1. the gas-phase dissociation Y(NH2)2 → Y(NH2) + NH2: CCSD(T)//ωB97X-D3(BJ) (remark: not checked against measurements) dissociation energy at 0 K 3.56 eV
2. gas-phase dissociation Si(OMe)3(OEt) → Si(OMe)2(OEt) + OCH3: PBE0-D3(BJ)//ωB97X-D3(BJ) (remark: not checked against measurements) dissociation energy at 0 K 5.02 eV
3. cleavage of the InH(AsH3)–H bond in gas-phase InH2(AsH3): B2GP-PLYP-D3(BJ)//ωB97X-D3(BJ) (remark: not checked against measurements) dissociation energy at 0 K 1.41 eV
4. the gas-phase dissociation SiH2ClI → SiH2Cl + I: B2GP-PLYP-D3(BJ)//ωB97X-D3(BJ) (remark: not checked against measurements) dissociation energy at 0 K 3.14 eV
5. the gas-phase dissociation Mo(NH2)4 → Mo(NH2)3 + NH2: PBE0-D3(BJ)//ωB97X-D3(BJ) (remark: not checked against measurements) dissociation energy at 0 K 2.84 eV
6. cleavage of the SbF3–F bond in gas-phase SbF4: B2GP-PLYP-D3(BJ)//ωB97X-D3(BJ) (remark: not checked against measurements) dissociation energy at 0 K 1.61 eV
7. gas-phase dissociation TiCl3(acac) → TiCl2(acac) + Cl, acac: acetylacetonato: PBE0-D3(BJ)//ωB97X-D3(BJ) (remark: not checked against measurements) dissociation energy at 0 K 2.98 eV
8. the gas-phase dissociation PCl2Br → PCl2 + Br: B2GP-PLYP-D3(BJ)//ωB97X-D3(BJ) (remark: not checked against measurements) dissociation energy at 0 K 2.56 eV
9. cleavage of the CO–Br bond in gas-phase COBr: CCSD(T)//ωB97X-D3(BJ) (remark: not checked against measurements) dissociation energy at 0 K -0.17 eV
10. gas-phase AuCl(N2) fragmentation yielding AuCl and N2: B2GP-PLYP-D3(BJ)//ωB97X-D3(BJ) (remark: not checked against measurements) dissociation energy at 0 K 1.29 eV
11. gas-phase dissociation Ti(NMe2)2(OH) → Ti(NMe2)2 + OH: r²SCAN-D4//ωB97X-D3(BJ) (remark: not checked against measurements) dissociation energy at 0 K 5.18 eV
12. the gas-phase dissociation PFCl → PCl + F: B2GP-PLYP-D3(BJ)//ωB97X-D3(BJ) (remark: not checked against measurements) dissociation energy at 0 K 4.77 eV
13. cleavage of the AlBr–Br bond in gas-phase AlBr2: r²SCAN-D4//ωB97X-D3(BJ) (remark: not checked against measurements) dissociation energy at 0 K 2.71 eV
14. gas-phase dissociation BF3(SMe2) → BF3 + Me2S: B2GP-PLYP-D3(BJ)//ωB97X-D3(BJ) (remark: not checked against measurements) dissociation energy at 0 K 0.38 eV
15. gas-phase dissociation GaMe2(NMe2) → GaMe2 + NMe2: ωB97M-V//ωB97X-D3(BJ) (remark: not checked against measurements) dissociation energy at 0 K 3.40 eV
16. cleavage of the Si(CF3)F–F bond in gas-phase Si(CF3)F2: B2GP-PLYP-D3(BJ)//ωB97X-D3(BJ) (remark: not checked against measurements) dissociation energy at 0 K 5.03 eV